Computed values

## ordered In0.8Ga0.2P0.8As0.2 (I-4m2), Va_In[0] center (next to 4 P), 30-atom cell, chemical potentials of the pure elements
r²SCAN results
formation energy E_f: 4.7 eV

## Ca2LiNTe (P4/mmm), Va_Te[0] center, 30-atom cell, chemical potentials of the pure elements
HSE results
remark: doubtful: it includes the strain energy of another functional's geometry
formation energy E_f: 4.2 eV

## Co2GaY2 (P4/mbm), Ga_Co[0] center, 30-atom cell, chemical potentials of the pure elements
SevenNet-l3i5 (machine-learned potential) results
formation energy E_f: -0.6 eV

## ordered Ga1.5Al0.5NP (Amm2), P_Al[0] center, 32-atom cell, chemical potentials of the pure elements
r2SCAN+rVV10+SOC results
formation energy E_f: 2.8 eV

## ordered In0.875Ga0.125As0.625Sb0.375 (R3m), As_In[0] center (site 5 of 7), 48-atom cell, chemical potentials of the pure elements
r²SCAN results
formation energy E_f: 2.1 eV

## Al3IrRu2Sc3 (P-62m), Va_Sc[0] center, 27-atom cell, chemical potentials of the pure elements
HSE results
remark: doubtful: it includes the strain energy of another functional's geometry
formation energy E_f: 3.7 eV

## Ga8AsSb7 (P2), neutral As-on-Ga antisite (site 2 of 4), 32-atom cell, from the pure elements
HSE results
remark: doubtful: it includes the strain energy of another functional's geometry
formation energy E_f: 1.9 eV

## Cd2Hg4STe5 (P3m1), S_Te[0] center (site 5 of 5), 36-atom cell, chemical potentials of the pure elements
PET-OMat-S+D3(BJ) (machine-learned potential) results
formation energy E_f: -0.2 eV

## CuHf2InO6 (R3), Va_In[0] center, 40-atom cell, chemical potentials of the pure elements
HSE06+D3(BJ) results
remark: doubtful: it includes the strain energy of another functional's geometry
formation energy E_f: 3.5 eV

## BaMg4In8 (C2/m), neutral In vacancy (site 1 of 4), 26-atom cell, from the pure elements
HSE results
remark: doubtful: it includes the strain energy of another functional's geometry
formation energy E_f: 0.9 eV

## BiSb5Se6Te3 (P1), Va_Te[0] center (next to 1 Bi and 5 Sb), 30-atom cell, chemical potentials of the pure elements
rVV10 results
formation energy E_f: 1.4 eV

## CaIrLaSr2 (P4/mmm), Va_Ir[0] center, 30-atom cell, chemical potentials of the pure elements
vdW-DF results
remark: doubtful: it includes the strain energy of another functional's geometry
formation energy E_f: 1.5 eV